Simulation summary

Crystal & Space group & Method & E$_f$ [eV atom⁻¹] \\
\hline
tetragonal Ti$_6$Ni$_3$AgAl$_2$ & I4mm & MACE-MPA-0 (machine-learned potential) & -0.27 \\
rhombohedral SrPb$_2$V$_2$O$_8$ & R$\bar{3}$m & r²SCAN & -2.45 \\
trigonal MoCo$_3$Si$_5$ & P3m1 & GGA-PBEsol & -0.50 \\
tetragonal ordered BaRuAs$_{0.25}$P$_{0.75}$ & I4mm & GGA-PBEsol & -0.85 \\